| Compound | Functional | Remark | Activation barrier from the adsorbed reactant [eV] |
|---|---|---|---|
| dissociation of adsorbed CH2CHCHC into adsorbed CHCHCHC and H on the Al/Ni-terminated NiAl(110) surface | optB88-vdW//rev-vdW-DF2 | the same calculation in rev-vdW-DF2 missed its lab check | 0.62 |